calcium vanadium oxide Ca3V2O8 (space group C2/m, #12) by vdW-DF-C09 -> mean atomic volume 12.6 A^3/atom
lanthanum carbide La2C (space group P4/mmm, #123) by WC -> mean atomic volume 25.2 A^3/atom
ScZrN (space group P-6m2) by r2SCAN meta-GGA -> mean atomic volume 15.9 A^3/atom
BiCl2SbTe2 (space group Pm, #6) by r2SCAN+D3(BJ) -> mean atomic volume 32.3 A^3/atom
strontium gallium silicide SrGaSi (space group P-6m2, #187) by HSE06 hybrid DFT -> mean atomic volume 24.0 A^3/atom
Mg-Pt-Ga compound Mg2Pt2Ga (space group C2/m, #12) by HSEsol -> mean atomic volume 17.0 A^3/atom
lanthanum palladium silicide La2PdSi3 (space group C2, #5) by OFR2 -> mean atomic volume 21.4 A^3/atom
TiPtSe4 (space group P-3m1) by rVV10 -> mean atomic volume 22.5 A^3/atom